Compound  Symmetry  Method  Remark  Energy of formation [eV/atom]  measured
IrAl₆Si₂  P-62m  MS-B86bl  -  -0.27  -
Ba₂SrCa  Cmm2  r²SCAN+SOC  -  0.03  -
TaMo  Fd-3m  PBEsol+SOC  -  -0.10  -
LaAgAs  P-6m2  r2SCAN  -  -0.93  -
Ti₂TaNbGe₄As₄  I4mm  r²SCAN+SOC  -  -0.54  -
Li₂SOH₂  Pmn2₁  MACE-MPA-0+D3(BJ) (machine-learned potential)  -  -1.27  -
RuPtAgAl  F-43m  HSE06  -  -0.21  -
MgCd2BeS4  Pm  PBEsol  -  -0.89  -
Mn₅Ru  Cmmm  vdW-DF  doubtful: it includes the strain energy of another functional's geometry  0.13  -
Hf3ZrC2N2  Pmm2  PBEsol  -  -1.50  -
KSc2F7  Cmmm  LDA  -  -4.01  -
In₂GeS  I-42d  r2SCAN  -  -0.35  -
Au₆AgPd  Cmmm  PBEsol  -  -0.06  -
Ti₂Pd₃  C2/m  RPA@r²SCAN  -  -0.60  -
InAl₃P₂As₂  Pmm2  SCAN+rVV10  -  -0.55  -
Ba2AuCuAl6  R-3m  HSE06  -  -0.27  -
YCu3Al2  Cmmm  PET-MAD-S 1.6 (machine-learned potential)  -  -0.45  -
LaRhAsF  P4/nmm  r2SCAN  -  -2.24  -
HfNbAsP  P6₃mc  MS2  -  -0.96  -
ScRhAg₂  I4/mmm  r2SCAN  -  -0.42  -
NaTlSe₂  P-6m2  PBEsol  -  -0.52  -
SrCO₃  R3m  HSE06  -  -2.36  SrCO3 (Pnma): formation enthalpy -1220.1 kJ/mol, or -2.5291 eV/atom (298 K)
HfTaNb₂Ge₂  I4mm  PET-MAD-S 1.6 (machine-learned potential)  -  -0.52  -
W₂VSi₂  P4/mbm  SevenNet-0 (machine-learned potential)  -  -0.22  -